Within ωB97M-V/SMD//B3LYP-D4, the Si-H cleavage reaction between the HF₂⁻ anion and SiGe in aqueous media (cluster model: Si(GeH₃)₂(SiH₃)-H) (3 additional explicit H₂O, etchant at 1 mol L⁻¹, associative reaction path) (remark: this method missed its lab check) is found to have a ΔE‡_elec(gas) contribution to ΔG‡ (25 °C) of -27.2 kJ/mol, an implicit-solvent correction to the activation free energy at 25 °C of 59.8 kJ/mol, a ZPE contribution to ΔG‡ at 25 °C of -0.3 kJ/mol, a thermal enthalpy component of the free energy barrier at 25 °C of 2.3 kJ/mol and a ΔG‡ − ΔH‡ at 25 °C (entropic term, −TΔS‡) of 52.0 kJ/mol.